Computed values

amorphous Si3N4 with 4.3 NH2 and 4.3 NH per 100 Å² of surface, reaction N-H* + MoOF4 → N-MoOF3* + HF at a full inhibitor layer of acetylacetone (enol) (bound by Hacac + NH2* → C5H7O2* + NH3; 3.4 per nm²), simulation cell cross-section 1.16 nm² by optB88-vdW//r2SCAN+rVV10 (remark: not checked against measurements; its edge-sharing tetrahedra may be unusually reactive; one patch of a glass that a learned potential made; the slab has a lower form) -> reaction energy from the separated reactants to the adsorbed products 0.39 eV, net reaction energy with reactants and products at infinite separation 0.69 eV
a-SiCN:H with 39 at.% H (modeled as Si36N22C28H54), reaction Si-H + H2O → Si-OH + H2 of one molecule with one Si-H bond, at one 1.48 Å bond picked for a low product, with the attacked Si bonded to 2 H, 1 N and 1 C, and the leaving H to 1 Si by r2SCAN on r2SCAN+rVV10 geometries (remark: the same calculation in r2SCAN+rVV10 missed its lab check on reaction energies; the glass is a bond-switching model) -> net reaction energy (zero at infinitely separated molecule and glass, byproduct evolved as free gas, exothermic negative) -1.19 eV
the reaction HBr* + O* → OH* + Br* on Mo(110) by optB88-vdW//rev-vdW-DF2 (remark: not checked against measurements) -> reaction energy at infinite separation of the adsorbed species -1.44 eV
the reaction CH2OH* → CH2* + OH* on Ir(111) by optB88-vdW//rev-vdW-DF2 (remark: not checked against measurements) -> reaction energy at infinite separation of the adsorbed species 0.13 eV
reaction H2* + Br* → HBr* + H* on Al-terminated Al3Ta(110) by r2SCAN+rVV10//rev-vdW-DF2 (remark: not checked against measurements) -> reaction energy at infinite separation of the adsorbed species 1.58 eV
surface reaction Ta(CH3O)5* + H* → Ta(CH3O)4* + CH3OH* on the Si-terminated TaSi2(10-12) surface by r2SCAN+rVV10//rev-vdW-DF2 (remark: this method puts whole depositions too far uphill) -> reaction energy at infinite separation of the adsorbed species 0.50 eV
amorphous HfO2 with 6.7 OH per nm², reaction O-H* + MoO2Br2 → O-MoO2Br* + HBr, 1.19 nm² cell by optB88-vdW//r2SCAN+rVV10 (remark: not checked against measurements; one patch of a glass that a learned potential made) -> reaction energy from the separated reactants to the adsorbed products -1.26 eV, net reaction energy with reactants and products at infinite separation -0.99 eV, reaction energy for desorption of the gaseous product 0.28 eV
reaction Ru(chd)(CO)* → Ru(chd)* + CO* on Ru/Si-terminated CsCl-type RuSi(110), chd: 1,3-cyclohexadiene by RPBE//rev-vdW-DF2 (remark: this method puts whole depositions too far uphill) -> reaction energy at infinite separation of the adsorbed species 0.01 eV